Calculations on the reaction O-H* + InMe3 → O-InMe2* + CH4 (first ligand exchange) on hydroxylated hexagonal La2O3(0001), with 10.0 OH per nm² (1.20 nm² cell) with r2SCAN+rVV10 (remark: this method missed its lab check on barriers; other bonds change too) yield an activation energy of the reverse reaction starting from the adsorbed products of 1.30 eV.